Calculated properties

- HfO2/Si(001), O atom (bonded to 3 Hf at 2.00 to 2.12 Å; 2.6 Å from the defect's centre; 3.8 Å into the amorphous HfO2 from the interface) at an O vacancy (charge 0; 3.2 Å into the amorphous HfO2 from the interface) in a stack: r2SCAN ΔSCF on HSE06 geometries (remark: atoms' shifts narrowly missed their lab check; one small model of the interface) core-level O 1s binding-energy shift (relative to the same atom without the defect) -0.03 eV
- (-111)-oriented monoclinic ZrO2 after surface hydroxylation (4.5 × 10¹⁴ OH/cm² in bridging sites), O atom (bonded to C and Hf; accepting an H bond from O; one of 2 alike) of intact adsorbed Hf(OMe)4, adsorbate coverage of 0.75 per nm²: HSE06 ΔSCF on r2SCAN+rVV10 geometries (remark: not checked against measurements; a bond of the surface opens) core-level O 1s binding-energy shift (relative to O bonded to C and Hf in gaseous Hf(OMe)4) -1.23 eV